DFT results

With r2SCAN, under hydrostatic pressure, we obtain for ZnSiSb2 [I-42d] a bulk modulus K under hydrostatic loading of 57 GPa.